Simulation summary

| crystal | system | method | remark | log10 of the forward rate per site in s⁻¹, ignoring the reverse reaction (250 °C) |
|---|---|---|---|---|
| W (110), bare | reaction Mo(CO)6 → Mo(CO)5* + CO* at a full inhibitor layer of trimethoxy(propyl)silane (bound by Si(nPr)(OMe)3 → SiC5H13O2* + CH2O* + ½ H2; 2.0 per nm²), 1.48 nm² supercell, gas pressure 10 Pa | transition-state theory on r2SCAN+rVV10 | not checked against measurements; a higher saddle may lie on the way; the inhibitors move aside, over an unknown barrier; with estimated vibrations | 4.2 |
| amorphous SiO2 with 4.1×10¹⁴ OH/cm² | reaction O-H* + Ta(NtBu)(NMe2)3 → O-Ta(NHtBu)(NMe2)3* (Ta(NtBu)(NMe2)3 = (tert-butylimido)tris(dimethylamido)tantalum), 1.45 nm² supercell, gas pressure 10 Pa | transition-state theory on ωB97M-V//r2SCAN+rVV10 | r2SCAN+rVV10 missed its lab check on sticking probabilities; no saddle was found; one patch of a glass that a learned potential made; the reference surface relaxed to a lower form; the slab has a lower form | 4.1 |